First-principles data

Crystal, Space group, Case, experiment, Functional, Remark, Result
Al4As3Sb, "I-42m, #121", "Se at the Sb position, 1/4 substitution", -, r2SCAN-L, -, ΔE_sub -0.04 eV
palmierite-type V2Sr3O8, -, "Lu at the Sr position (10-fold site), 1/6 substitution", -, DFT (PBEsol), -, M_tot per cell 0.995 μB; max. atomic spin moment ms 0.558 μB
TiZrSe2Te2, "P2/m, #10", "atomically thin sheet, 2L", -, rVV10, -, calculated bandgap 0.00 eV
InNb6S8, "P3, #143", -, -, DFT-LDA, doubtful: it includes the strain energy of another functional's geometry, formation energy from the elements -1.28 eV/atom
Hf2Ni2Au, P4/mbm, "(100) surface, 10.4 Å film", -, r2SCAN meta-GGA, -, work function Φ 3.71 eV
NiLi2O6I, "R3, #146", "Co at the Ni position, 1/4 substitution", -, HSE06 hybrid DFT, -, DOS within ~0.4 eV of EF 0.079 states/eV per atom; spin polarisation near the Fermi level 97.20 %; M_tot per cell 9 μB; max. atomic spin moment ms 3.316 μB
beta-InSe, "P63/mmc, #194", "Cd at the In position, 1/16 substitution", -, rVV10, doubtful, ΔE_sub 0.54 eV
HgCd2ZnTe4, "P-42m, #111", -, -, r2SCAN meta-GGA, -, formation energy from the elements -0.46 eV/atom
Ba2AgO4, I4/mmm, "(001) surface, 6.4 Å film", -, r2SCAN meta-GGA, -, work function Φ 3.54 eV
Ba2Pt3, Cmce, "(110) surface, 9.7 Å film", -, AM05, doubtful: it includes the strain energy of another functional's geometry, E_surf 1.14 J m⁻²
GaIn5P5Sb, "Pmm2, #25", "neutral P vacancy (site 4 of 5), 24-atom supercell, elemental reference states", -, r2SCAN meta-GGA, -, energy of formation 2.90 eV
CrInCuS4, "Imma, #74", "neutral In vacancy, simulation box of 28 atoms", -, DFT (PBEsol), -, DOS within ~0.4 eV of EF 0.568 states/eV per atom; spin polarisation near the Fermi level 39.06 %; M_tot per cell 5.911 μB; max. atomic spin moment ms 2.112 μB
AlIrTh, "P-62m, #189", "(10-10) face, 12.3 Å thick film", -, r2SCAN meta-GGA, -, E_surf 1.60 J m⁻²
IrLu6O12, "R-3, #148", -, -, MACE-MPA-0+D3(BJ) (machine-learned potential), -, atomic volume 12.6 A^3/atom
WTaS2Se2, -, "Br at the Se position (next to 1 Ta and 2 W) in a sheet, 1/12 substitution", -, HSE06 hybrid DFT, -, DOS within ~0.4 eV of EF 0.275 states/eV per atom
BiGaZr6, "Pm-3, #200", "Hf at the Zr position, 1/24 substitution", -, BEEF-vdW, doubtful: it includes the strain energy of another functional's geometry, ΔE_sub 0.23 eV
Ir2Rh, P4/mmm, "neutral Ir vacancy (next to 12 Ir), 54-atom cell", -, r2SCAN meta-GGA, -, DOS within ~0.4 eV of EF 1.052 states/eV per atom
RuZrP, "P31m, #157", "neutral Zr vacancy, simulation box of 27 atoms", -, r2SCAN meta-GGA, -, mean radial displacement of the defect's first coordination shell (positive outward) -0.023 Å; maximum host-atom displacement 0.388 Å
Zr2S3Se, "Pmn21, #31", "atomically thin sheet, 1-layer-thick film", -, PET-MAD-S 1.6+D3(BJ) (machine-learned potential), -, formation energy from the elements -1.73 eV/atom
Al5Ni2Co2Ru, "Amm2, #38", -, -, DFT (PBEsol), -, a-axis length 2.941 Å; b-axis lattice constant 4.020 Å; cell length c 20.10 Å; ρ_calc 6.586 g/cc; mean distance to the closest neighbouring atom 2.461 Å; minimum distance between any two atoms 2.432 Å
InNi2La, "R-3m, #166", "(11-20) face, 11.1 Å thick film", -, r2SCAN meta-GGA, -, DOS within ~0.2 eV of EF 0.707 states/eV per atom
FeCr3Ta2, "R-3m, #166", -, -, AM05, -, DOS within ~0.4 eV of EF 1.260 states/eV per atom; spin polarisation near the Fermi level 7.46 %; max. atomic spin moment ms 0.935 μB
Al3InP3As, "Cm, #8", "(010) face, 6.0 Å thick film", -, r2SCAN+D3(BJ)-ATM, -, calculated Eg^dir 0.789 eV
BiZrY, "I4/mmm, #139", "(100) face, 6.4 Å thick film", -, HSE06 hybrid DFT, doubtful, DOS within ~0.2 eV of EF 0.972 states/eV per atom
Cu6Pt2Mn, "C2/m, #12", "(100) face, 5.3 Å thick film", -, DFT-LDA, not the ground state, net spin moment 0.48 Bohr magnetons per atom
InPd3Mg4, "P4/mmm, #123", "Ag at the Mg position, 1/16 substitution", -, DFT-LDA, -, DOS within ~0.4 eV of EF 0.326 states/eV per atom
GaAg2SrS4, -, "slab model of the (100) surface, about 10 Å thick, orientation given in the ordered crystal's axes, with oxygen in place of the outermost sulfur", -, DFT (PBEsol), -, mean distance to the closest neighbouring atom 2.221 Å; vertical height h between the lowest and highest atoms 8.216 Å; separation between a replacement atom and the closest atom in the rest of the thin film 1.842 Å
CuRhV6, "Pm-3, #200", -, -, DFT (PBEsol), -, DOS within ~0.4 eV of EF 1.062 states/eV per atom
Ag3Ti3S8, "R-3m, #166", "neutral S vacancy (next to 1 Ag and 3 Ti), 28-atom supercell, elemental reference states", -, r2SCAN+D3(BJ)-ATM, -, energy of formation 3.19 eV
heazlewoodite-type Ni3Se2, -, -, "a = 6.03 Å (α, heazlewoodite type, X-ray diffraction), density 7.287 g/cm³ (rhombohedral, X-ray density)", r2SCAN meta-GGA, -, a-axis length 5.978 Å; cell length c 7.203 Å; ρ_calc 7.464 g/cc; mean distance to the closest neighbouring atom 2.358 Å; minimum distance between any two atoms 2.358 Å
RaSnF6, R-3, "neutral Li interstitial, 24-atom cell", -, r2SCAN meta-GGA, doubtful: the cell isn't fully relaxed, M_tot per cell 1 μB; max. atomic spin moment ms 0.241 μB
RuY7O12, "P-1, #2", large pair separation, -, r2SCAN+rVV10, -, M_tot per cell 2 μB; max. atomic spin moment ms 0.878 μB